Simulation summary

compound; symmetry; system; observed; functional; result
WC-type hafnium nitride; -; -; HfN (rock salt, Fm-3m): bulk modulus = 306 GPa; WC; bulk elastic modulus 256 GPa
TiVO4; P-421m; -3% uniaxial strain along [001], other dimensions held; -; r2SCAN meta-GGA; "DOS near E_F (about ±0.4 eV) 0.332 states/eV per atom; spin polarization ratio near the Fermi energy 98.70 %; max. atomic spin moment m_s 0.770 Bohr magnetons"